DFT results

| formula | system | functional | remark | result |
|---|---|---|---|---|
| the gas-phase dissociative electron attachment e⁻ + Rh(MeCp)(CO)2 → Rh(CO)2⁻ + MeCp | - | PBE0-D3(BJ)//ωB97X-D3(BJ) | not checked against measurements | thermochemical threshold E$_{th}$(0 K) 1.63 eV |
| t-phase Hf$_{0.5}$Zr$_{0.5}$O$_2$ (P42/nmc) with 9.38% Cd (cation-site basis) and 4.69% compensating O vacancies (O-site basis) | stress-free, one quasi-random Zr15Hf14Cd3O61 cell | DFT-LDA | not checked against measurements; the tetragonal cell is distorted, and is tetragonal only on average | shortest pseudocubic lattice parameter 5.048 Å; intermediate pseudocubic lattice parameter 5.059 Å; longest pseudocubic lattice constant 5.075 Å |